DFT results

Formula	Case	Functional	Remark	Transition-state energy relative to the separated reactants [eV]	E_a from the adsorbed state [eV]
OH-terminated amorphous HfO2 (6.7 OH nm⁻²)	reaction [C4H9S]* + ZnEt2 → Et* + [C4H9S]ZnEt (ZnEt2 = diethylzinc) at a full inhibitor layer of butanethiol (bound by BuSH + OH* → C4H9S* + H2O; 3.3 per nm²), cell footprint 1.19 nm²	r2SCAN+rVV10	not checked against measurements; from a constrained structure, not a true saddle; one patch of a glass that a learned potential made; the constraint may raise the top	-0.10	0.57